SO2 on clean Cu(111), coverage 1.14 per nm², intact | vdW-DF2 | shortest bond from adsorbate S to surface Cu 2.46 Å